compound	system	functional	remark	result
otherwise H-covered Si(001)-2×1	band of the symmetric Ge-Si stretch of Si bonded to two Cl and two Ge (mixed with the symmetric Si-Cl stretch of Cl bonded to Si; one mode per cell) at the reacting site after the step SiCl2(g) → SiCl2* (at the two atoms of one dimer (bare Ge and bare Ge)), 2.4 nm² cell	DFT-PBEsol	not checked against measurements; the product may have lower forms; less sure, as it couples to atoms that were held; rough, from few k-points	infrared intensity (per cell, summed over both in-plane directions) 0.0 km/mol
α-cristobalite SiO<sub>2</sub>(101) with a single-silanol density of 4.9 nm⁻²	band of the Si-O stretch of OH bonded to Si (mixed with the bend of OH bonded to Si; motion of the slab's own bonds; 5 modes per cell) at the reacting site before the step Zn-O-H* + HfCl4 → Zn-O-HfCl3* + HCl (earlier: ZnMe2 binds at O-H and loses Me as CH4, then H2O replaces the grafted group's Me with OH, releasing CH4), computational cell 1.6 nm² in area	DFT-PBEsol	not checked against measurements	infrared intensity (per cell, field normal to the surface) 280 km/mol
bare Mo(110)	band of the symmetric W-C stretch of C bonded to O and W (mixed with the skeletal bend at C bonded to O and W; one mode per cell) at the reacting site after the step W(CO)6 → W(CO)5* + CO*, 1.1 nm² cell	r²SCAN+rVV10	not checked against measurements; the product may have lower forms	infrared intensity (per cell, field normal to the surface) 0.9 km/mol
OH/NH-terminated β-Si<sub>3</sub>N<sub>4</sub>(0001) (6.0 OH nm⁻², 6.0 NH nm⁻²)	band of the N-H stretch of weakly hydrogen-bonded NH bonded to two Si (one mode per cell) at the reacting site after the step O-H* + HfCl4 → O-HfCl3* + HCl, computational cell 1.5 nm² in area	DFT-PBEsol	not checked against measurements; the product may have lower forms	infrared intensity (per cell, field normal to the surface) 20 km/mol
H/Si<sub>0.25</sub>Ge<sub>0.75</sub>(001)-(2×1) (covered except at the reacting site)	band of the twist of BH2 bonded to two Si (mixed with the wag of H bonded to B and Si; one mode per cell) at the reacting site after the step B2H6(g) → BH3* + BH3(g) (at the two atoms of one dimer (bare Si and bare Si)), computational cell 2.5 nm² in area	DFT-PBEsol	not checked against measurements; the product may have lower forms	infrared intensity (per cell, field normal to the surface) 0.0 km/mol
bare InP(110) surface with no adsorbates	band of the Mo-P stretch of P bonded to three In and Mo (mixed with the motion of the slab's own bonds; one mode per cell) at the reacting site after the step MoO2Cl2 → MoO2Cl* + Cl*, computational cell 1.5 nm² in area	r²SCAN+rVV10	not checked against measurements; the product may have lower forms	infrared intensity (per cell, field normal to the surface) 5.8 km/mol
amorphous InGaZnO<sub>4</sub> slab bearing 6.9 OH per square nanometer of surface	band of the rock of CH3 bonded to C (mixed with the skeletal bend at Al bonded to C and three O; the 4th highest in wavenumber of 4 such; one mode per cell) at the reacting site before the step O-AlMe(OiPr)* + H2O → O-Al(OH)(OiPr)* + CH4 (earlier: AlMe2(OiPr) monomer binds at O-H and loses Me as CH4), computational cell 1.2 nm² in area	DFT-PBEsol	not checked against measurements; one small patch, and a learned potential made the glass; rough, from few k-points	infrared intensity (per cell, summed over both in-plane directions) 84 km/mol
bare Ir(111)	band of the C-C stretch of CH bonded to two C and Ru (mixed with the C-C stretch of CH2 bonded to two C; bend of CH bonded to two C and Ru; the higher in wavenumber of 2 such; 2 modes per cell) at the reacting site after the step Ru(EtCp)2 → C14H17Ru* + H* (Ru(EtCp)2 dissociates at a C-H bond of an ethyl's CH3), 1.0 nm² cell	r²SCAN+rVV10	not checked against measurements; the product may have lower forms	infrared intensity (per cell, field normal to the surface) 3.7 km/mol